MACE-MPA-0 (machine-learned potential) predicts that monoclinic RhCoNi2Pt2 (space group Cm, #8) has a shear modulus (Hill average) of 76.46 GPa, a Young's modulus (Hill average) of 205.4 GPa, a Poisson's ratio (Hill average) of 0.343, a longitudinal speed of sound in a polycrystal of 4.808 km/s, a transverse speed of sound in a polycrystal of 2.348 km/s and an elastic Debye temperature of 331.0 K.